{"formula": "Cr₂Br₃Cl₃", "case": "two-dimensional crystal", "xc": "GGA-PBE", "remark": "doubtful: it includes the strain energy of another functional's geometry", "enthalpy of mixing from the two-dimensional end members CrBr₃ and CrCl₃ of the same structure type [meV/atom]": 4.510}